Calculated properties

DFT (LDA) run on rock-salt GeC (space group Fm-3m), (001) surface, 10.9 Å film finished: computed electronic band gap = 0.00 eV